Calculations on the elementary step cyclo[CCH2CH2CH(O)CHCH2CH2CH]* → cyclo[CCH(O)CH2CH2CCHCH2CH2]* + H* on the Ru(0001) surface with rev-vdW-DF2 yield a C-H distance in the transition state (breaking bond) of 1.63 Å, a magnitude of the transition state's imaginary frequency (rigid slab) of 764 cm-1, a net Bader charge on the adsorbate in the transition state of -1.11 e and a zero-point correction to the forward barrier of -0.13 eV.